Simulation summary

Task: estimate the LDA result for the (100) surface of Mg2AuGaSe4 in I-42m (14.8 Å film).
Answer: ionization energy 5.99 eV

Q: What does r2SCAN+SOC give for La at the Y position in Y2FePt3Si4 in C222 (1 out of 6)?
A: The density of states within about 0.4 eV of the Fermi energy is 0.391 states/eV per atom.

Task: estimate the LDA (VWN) result for a substitutional Hf dopant in Co in Fm-3m (6.25% Hf substitution).
Answer: density of states within about 0.4 eV of the Fermi energy 1.219 states/eV per atom, spin polarisation of the electronic states near the Fermi level -50.81 %, total spin moment per cell 21.88 μ_B and maximum spin magnetic moment on a single atom 1.690 μ_B

Q: What does PBEsol give for IrNiSi (110) in F-43m (film thickness 7.7 Å)?
A: The density of states within about 0.2 eV of the Fermi energy is 0.653 states/eV per atom.

Q: What does rev-vdW-DF2 give for the (010) surface of Au3In2Sn in P21/m (3.8 Å film) (remark: doubtful)?
A: The density of states within about 0.2 eV of the Fermi energy is 0.481 states/eV per atom.

Task: estimate the HSE06 result for Si substituting for Ga (site 3 of 3) in Ga5AlP6 in P-4m2 (1 in 20).
Answer: calculated largest gap near E_F 1.869 eV and calculated HOMO-LUMO gap 0.000 eV

Q: What does OFR2 give for a neutral Hf-on-In antisite defect in Sc2HfInC in P4/mmm (30-atom cell, μ_i = μ_i(pure element)) (remark: doubtful: it includes the strain energy of another functional's geometry)?
A: The E_f is 2.95 eV.

Q: What does PBEsol give for WVO4 in Pmn21 (remark: doubtful)?
A: The bulk elastic modulus is 242 GPa.

Q: What does r2SCAN give for CuCdHgAlS4 in I-4?
A: The ΔE_f is -0.74 eV atom⁻¹.

Q: What does PBEsol give for a neutral Fe-on-Mn antisite in MnFeCo2Ni4 in P4mm (32-atom cell)?
A: The avg. 1NN radial relaxation around the defect (+ outward, − inward) is -0.011 Å and the largest atomic shift in the host crystal is 0.015 Å.

Q: What does N12-SX give for a neutral Hf-on-Sn antisite defect in HfSnPtS6 in P3m1 (calculated in a cell of 36 atoms)?
A: The calculated largest gap near E_F is 1.090 eV and the calculated HOMO-LUMO gap is 1.090 eV.

Q: What does r2SCAN give for Al substituting for Ge (site 1 of 3) in La2Ni3PtGe4 in C222 (1 in 12)?
A: The substitution energy E_sub is 0.05 eV.

Task: estimate the PBEsol result for Pb at the Bi position in a sheet of NiBi2F8 (1 out of 6) (remark: not the ground state).
Answer: total spin moment per cell 7 μ_B and maximum spin magnetic moment on a single atom 1.797 μ_B

Task: estimate the PBEsol result for ZnTiF6 (11-20) in R-3 (film thickness 13.3 Å).
Answer: nearest-neighbor distance averaged over all atoms 1.849 Å, film thickness (nucleus to nucleus) 13.34 Å and smallest interatomic separation 1.727 Å

Task: estimate the HSE06 result for Ga6P2As3Sb (010) in Cm (film thickness 6.0 Å).
Answer: surface formation energy 0.64 J/m2

Q: What does LDA give for ordered Cd0.25Zn0.5Hg0.25Se in I-4?
A: The reciprocal of the direction-averaged inverse hole effective mass is 0.134 m_0, the arithmetic mean of the Voigt and Reuss shear moduli is 18.43 GPa, the VRH-averaged elastic modulus E is 50.55 GPa, the highest Gamma-point phonon wavenumber of the calculated cell is 239.9 cm^-1, the enthalpy of mixing ΔH_mix from the I-42m end members CdHg3Se4 and CdZn3Se4 is -0.180 meV per atom and the Poisson's ratio ν_H in the Hill approximation is 0.371.

Q: What does HSE06 give for ordered AlP0.5Sb0.5 (110) in I-42d (film thickness 6.2 Å)?
A: The calculated smallest direct gap is 0.650 eV.

Q: What does r2SCAN give for Cl at the P position (next to 6 Cr and 3 Nb) in NbCrP in P31m (1 out of 9)?
A: The a-axis lattice constant is 6.367 Å, the c-axis lattice parameter is 3.452 Å, the average distance from the dopant site to its 9 nearest neighbors is 2.462 Å and the ΔV_atom/V_atom is 1.485 %.

Q: What does PBEsol give for Ba2Pt3PdGa4 in C222?
A: The a-axis lattice constant is 6.297 Å, the b is 6.346 Å and the c-axis lattice parameter is 10.23 Å.

Q: What does PET-MAD-S 1.6 (machine-learned potential) give for Lu at the Y position (next to 3 P and 3 Te) in Y8P3Te4Se in R-3m (1 out of 16)?
A: The substitution energy E_sub is 0.34 eV.

Task: estimate the r2SCAN+D3(BJ)-ATM result for In5GaP6 in C2.
Answer: calculated largest gap near E_F 1.231 eV and calculated HOMO-LUMO gap 1.231 eV

Q: What does EV93 give for a neutral F vacancy (5-fold site) in Rb2CuF5 in P4/mmm (calculated in a cell of 32 atoms)?
A: The calculated largest gap near E_F is 3.261 eV and the calculated HOMO-LUMO gap is 0.000 eV.

Task: estimate the r2SCAN+SOC result for Cd at the Al position in Sr2CaPt7Al2 in R-3m (12.5% Cd substitution).
Answer: density of states within about 0.4 eV of the Fermi energy 0.410 states/eV per atom

Task: estimate the PBEsol result for Ca3STe2 (10-10) in P63/mmc (film thickness 3.7 Å).
Answer: ionization energy 3.73 eV

Q: What does HSE06 give for Sr5Ga2 (001) in C2/c (film thickness 12.1 Å) (remark: doubtful: it includes the strain energy of another functional's geometry)?
A: The surface formation energy is 0.57 J/m2.

Task: estimate the PBEsol result for the (110) surface of Ti2Ag3 in P4/nmm (9.4 Å film).
Answer: workfunction 4.47 eV

Task: estimate the GAM result for Ir substituting for Pt in Hf6PtSn in Pm-3 (1 in 4).
Answer: density of states within about 0.4 eV of the Fermi energy 1.109 states/eV per atom

Task: estimate the r2SCAN result for a neutral Ca vacancy (8-fold site) in Ca2AlGeAs in P-1 (30-atom cell, μ_i = μ_i(pure element)).
Answer: E_f 3.37 eV

Q: What does MACE-MPA-0 (machine-learned potential) give for CsUO3Br in P21/m?
A: The mean atomic volume is 25.7 Å3/atom.

Task: estimate the HSE12s result for Ba2LaZrO6 in C2/m.
Answer: density of states within about 0.4 eV of the Fermi energy 0.829 states/eV per atom

Q: What does SevenNet-l3i5 (machine-learned potential) give for a neutral Pd vacancy (site 1 of 5) in ordered Zr0.5Ti0.5Pd7 in P4/mmm (32-atom cell, μ_i = μ_i(pure element))?
A: The E_f is 0.92 eV.

Q: What does HSE12 give for the (001) surface of MnAl2Ge in Cmcm (3.9 Å film)?
A: The density of states within about 0.2 eV of the Fermi energy is 0.477 states/eV per atom, the spin polarisation of the electronic states near the Fermi level is 6.41 % and the maximum spin magnetic moment on a single atom is 3.537 μ_B.